First-principles data

Task: estimate the DFT (PBEsol) result for Ba2Pd6CuP (space group R-3m).
Answer: E_form -0.49 eV per atom

Q: What does optB86b-vdW give for a sheet of Mo3S2SeTe3 (space group Cm) (2 layers) (remark: doubtful)?
A: The electron affinity is 4.75 eV.

Q: What does SCAN+rVV10 give for the potassium barium antimonide KBaSb (space group F-43m)?
A: The theoretical max. energy gap near EF is 1.499 eV and the theoretical HOMO-LUMO gap is 1.499 eV.

Q: What does PBEsol+DMFT give for intermetallic GdPd4In (space group F-43m) (remark: 4f levels left out)?
A: The theoretical bandgap energy is 0.00 eV.

Q: What does DFT (PBEsol) give for Ir3RhIn4 (space group I4/mmm)?
A: The volume per atom is 16.5 Å3/atom.

Q: What does DFT (r2SCAN) give for the (1 1 0) surface of L21 Ni2CuSb (d_slab = 4.2 Å)?
A: The ⟨dNN⟩ is 2.456 Å, the slab thickness d between the centres of the outermost atoms is 2.599 Å and the separation of the closest pair of atoms is 2.427 Å.

Task: estimate the hybrid DFT (HSE06) result for the (1 0 0) surface of vanadium platinum nitride V3PtN (space group C2/m) (d_slab = 8.8 Å).
Answer: workfunction 4.84 eV

Q: What does DFT (r2SCAN) give for the (10-11) surface of calcium gold germanide Ca4Au2Ge (space group R-3m) (d_slab = 12.9 Å)?
A: The γ_surf is 0.73 J/m².

Task: estimate the DFT (PBEsol) result for the yttrium nickel palladium arsenide Y2NiPdAs2 (space group Pmc21) (remark: doubtful: the cell and its end members may not have kept one structure).
Answer: excess enthalpy over a mechanical mixture of Pnma YPdAs and Pnma YNiAs 30.38 meV atom⁻¹

Q: What does r2SCAN+rVV10 give for Fe8Pt6CoPd (space group P-1)?
A: The maximum local spin moment is 3.341 Bohr magnetons.

Q: What does DFT (r2SCAN) give for a neutral cadmium-on-zinc antisite in ordered Mg0.4Cd0.2Zn0.4Se (space group I-4m2) (vs. pure elements, 30 atoms/cell)?
A: The defect formation enthalpy ΔHf is 0.14 eV.

Q: What does DFT (PBEsol) give for C substituting for N in Ti2RhN (space group R-3m) (1 in 7)?
A: The DOS near EF (about ±0.4 eV) is 0.690 states/eV per atom.

Q: What does r2SCAN+SOC give for the (11-20) surface of intermetallic SrAu3 (space group R-3m) (d_slab = 11.7 Å)?
A: The DOS near EF (about ±0.2 eV) is 0.327 states/eV per atom.

Q: What does hybrid DFT (HSE06) give for the (0 0 1) surface of zirconium molybdenum silicide Zr2MoSi6 (space group C222) (d_slab = 20.0 Å)?
A: The DOS near EF (about ±0.2 eV) is 0.282 states/eV per atom.

Task: estimate the DFT (r2SCAN) result for the platinum nickel silicide Pt6Ni5Si (space group C2/m) (remark: doubtful: the run may have ended in a false, metastable or unconverged electronic or spin state).
Answer: DOS near EF (about ±0.4 eV) 0.920 states/eV per atom, near-EF spin polarization -59.38 % and maximum local spin moment 0.930 Bohr magnetons

Q: What does hybrid DFT (HSE06) give for the (10-10) surface of Tl2ZrF6 (space group P-3m1) (21.0 Å film)?
A: The ⟨dNN⟩ is 2.185 Å, the slab thickness d between the centres of the outermost atoms is 19.72 Å and the separation of the closest pair of atoms is 1.975 Å.

Q: What does DFT (r2SCAN) give for indium on the scandium site in barium scandium oxide BaScO3 (space group Pm-3m) (1 in every 8 substituted)?
A: The lattice parameter along the a axis is 4.182 Å, the average distance from the dopant site to its 6 nearest neighbors is 2.122 Å and the relative change in volume per atom is 0.442 %.

Task: estimate the WC result for V substituting for Ti (site 3 of 3) in Ti3SiO8 (space group Pm) (1 in 6) (remark: doubtful: it includes the strain energy of another functional's geometry).
Answer: energy of substitution 2.62 eV

Q: What does PBEsol+SOC give for the (0 0 1) surface of cerium gallium oxide CeGaO3 (space group Pnma) (d_slab = 5.4 Å)?
A: The total magnetic moment per atom is 0.16 μ_B/atom.

Task: estimate the r2SCAN+D3(BJ) result for the magnesium tin oxide MgSn7O8 (space group Amm2).
Answer: volume per atom 17.0 Å3/atom

Q: What does SCAN+rVV10 give for antimony on the arsenic site (5-fold site) in ordered Hf0.5Zr0.5GeAs (space group P4mm) (1 in every 8 substituted)?
A: The energy of substitution is 0.74 eV.

Q: What does DFT (PBEsol) give for K2TeBr4I2 (space group C2/m)?
A: The theoretical bandgap energy is 1.69 eV.

Q: What does DFT (PBEsol) give for intermetallic Mo12RhPb3 (space group Fm-3)?
A: The E_form is 0.27 eV per atom.

Task: estimate the HISS+SOC result for the (1 0 1) surface of intermetallic PtCuGa4 (space group P4/mmm) (d_slab = 10.1 Å).
Answer: DOS near EF (about ±0.2 eV) 0.292 states/eV per atom